Calculated properties

Q: What does r2SCAN+rVV10 give for the (001) surface plane of TaTiSe (P4/nmm)?
A: The specific surface energy is 0.25 J/m².